Computed values

hafnium tantalum selenide (HfTaSe₄) (P2/m) by r2SCAN+rVV10 => plasma frequency 3.46 eV, rms band velocity at the Fermi level 5.73 ×10⁵ m/s, resistivity–mean free path product (ρλ) 24.1 ×10⁻¹⁶ Ω m², minimum plasma frequency 1.18 eV, largest intraband plasma frequency 4.44 eV, resistivity scaling figure of merit ρλ for the best axis 15.2 ×10⁻¹⁶ Ω m²
Sr₃CaMn₃TiO₁₂ (Pma2) by r2SCAN+U => conduction-band density-of-states effective mass 1.2 m_e, effective conduction band density of states (300 K) 3.2e+19 per cm³, energy difference from the first conduction band to the next with the same spin 0.05 eV, mh 1.8 m_e, effective hole mass for density of states calculations 4.4 m_e, effective valence band density of states (300 K) 2.3e+20 per cm³
Y₅AgSn₃ intermetallic (P6₃/mcm) by DFT (r2SCAN) => plasma frequency 2.04 eV, rms band velocity at the Fermi level 2.62 ×10⁵ m/s, resistivity–mean free path product (ρλ) 35.4 ×10⁻¹⁶ Ω m², minimum plasma frequency 1.62 eV, largest intraband plasma frequency 2.69 eV, resistivity scaling figure of merit ρλ for the best axis 22.1 ×10⁻¹⁶ Ω m²
potassium thallium scandium sulfide (KTlSc₂S₄) (P6̄m2) by r2SCAN with spin–orbit coupling => spin splitting ΔEVB 0.00 meV, conduction-band spin splitting 630 meV